Simulation summary

formula & system & theory & remark & shortest Ti-O bond distance [angstrom] & longest Ti–O bond [angstrom] & d(Ti–N_ads) [angstrom] \\
\hline
clean rutile TiO$_2$(110) surface & surface Ti atom (bonded to 5 O, and to N of the adsorbate; 0.7 Å below the adsorbate-free surface's top heavy atom) beside the adsorbed product of the step SiH3(NiPr2) → SiH3* + NiPr2*, coverage 0.87 per nm² & r2SCAN+rVV10 & the product may have lower forms & 1.96 & 2.53 & 1.88 \\